4H-SiC (No. 186), defect pair of substitutional vanadium on the silicon site and a carbon monovacancy, 4H polytype, charge +2, spin 1/2, on the hexagonal site of C and the quasi-cubic site of Si, about Cs symmetry, nucleus: Si with 4 C at 1.87 to 1.89 Å, 3.11 Å from the atom with the most spin, mean of 2 alike; r2SCAN on HSE06 geometries (remark: the isotropic part lacks core polarization); isotropic ²⁹Si hyperfine coupling a -19.8 MHz; axial ²⁹Si hyperfine coupling b (A∥ = a + 2b) -1.46 MHz